DFT results

gamma-TiCu, (101) surface, 8.3 Å film; BLYP; work function Φ 3.95 eV
MoRuSi (F-43m), (110) surface, 10.2 Å film; r2SCAN meta-GGA; work function Φ 4.37 eV
fluorite-type CoSi2, (111) surface, 9.2 Å film; GGA-PBEsol; work function Φ 5.25 eV [lab value: CoSi2 (Fm-3m): work function 4.4 eV]
CoNiB2 (Amm2), (010) surface, 8.6 Å film; GGA-PBEsol; work function Φ 5.05 eV